DFT results

intermetallic Nb5W4Ta (P4/mmm) by SevenNet-l3i5 (machine-learned potential) → volume 17 Å3/atom